When FrZnAs (No. 187) is calculated with r2SCAN, the lattice constant a is 4.262 Å, the unit-cell edge length c is 6.053 Å, the theoretical density is 6.337 g/cm3, the average distance from each atom to its closest neighbor is 2.940 Å and the mean Zn–neighbor distance (3 nearest neighbors) is 2.460 Å. When a sheet of LuOBr (two layers, parallel, Br over Lu) is calculated with HSE06+D3, the lattice constant a is 3.756 Å, the average distance from each atom to its closest neighbor is 2.451 Å, the distance between the outermost atomic planes is 16.59 Å and the interlayer separation d (center to center) is 9.998 Å. When Ca2Pt2Al (No. 71) is calculated with r2SCAN, the lattice constant a is 4.128 Å, the b is 5.706 Å, the unit-cell edge length c is 9.037 Å, the theoretical density is 7.759 g/cm3, the average distance from each atom to its closest neighbor is 2.736 Å and the mean Al–neighbor distance (4 nearest neighbors) is 2.518 Å. When Mg2ScN (No. 166) is calculated with r2SCAN, the lattice constant a is 3.206 Å, the unit-cell edge length c is 23.69 Å, the theoretical density is 2.541 g/cm3, the average distance from each atom to its closest neighbor is 2.394 Å and the mean Mg–neighbor distance (3 nearest neighbors) is 2.123 Å.